a mean-field microkinetic model on RPBE//rev-vdW-DF2 (worse than guessing on published processes) predicts that the RuO4/NH3 thermal ALD process for Ru on Ru(10-15) (doses: 10 Pa for 2 s then 100 Pa for 10 s, with 5 s purges) (remark: this model missed its lab check; every site acts as a step edge in the model; no growth of Ru; that may be false, as this functional puts deposition too far uphill) has a net Ru gain per ALD cycle at a substrate temperature of 100 °C of 0.00 atoms/nm² and a net Ru gain per ALD cycle at a substrate temperature of 200 °C of -0.12 atoms/nm². a mean-field microkinetic model on rev-vdW-DF2 (worse than guessing on published processes) gives thermal ALD of RuSi on Ru/Si-terminated CsCl-type RuSi(110) from Ru(EtCp)2, then SiH3Cl (doses: 10 Pa for 2 s then 100 Pa for 10 s, with 5 s purges) (remark: this model missed its lab check; growth from the precursor alone may be false; the model has no sink for the precursor's carbon, so any that stays limits growth; saturation is unsure, as dense layers rebuild the surface; no growth of RuSi, with solid C favoured; that may be false, as this functional puts deposition too far uphill) a net Ru gain per ALD cycle at a substrate temperature of 100 °C of 0.00 atoms/nm², a net Si gain per ALD cycle at a substrate temperature of 100 °C of 0.00 atoms/nm², a net Ru gain per ALD cycle at a substrate temperature of 200 °C of 0.00 atoms/nm² and a net Si gain per ALD cycle at a substrate temperature of 200 °C of 0.00 atoms/nm².